Calculated properties

## BuSH adsorbed on bare NiSi(010), in the setting Pnma, whose b is the shortest axis, coverage 0.89 × 10¹⁴ cm⁻², molecular state
r²SCAN+rVV10 results
remark: the thin slab distorts; the surface is metastable, as it has a lower form; at best metastable, as a reacted form is lower in r2SCAN+rVV10
shortest S(adsorbate)-Ni(surface) bond length: 2.25 Å
largest S-C bond length change, adsorbed minus free molecule: 0.011 Å

## C2H5SH* on clean NiAl(110), coverage 1.08 × 10¹⁴ cm⁻², molecular state
rev-vdW-DF2 results
shortest S(adsorbate)-Ni(surface) bond length: 2.27 Å

## H2S adsorbed on bare Ni(111), coverage 1.20 per nm², intact
rev-vdW-DF2 results
remark: at best metastable, as a reacted form is lower in r2SCAN+rVV10
shortest S(adsorbate)-Ni(surface) bond length: 2.17 Å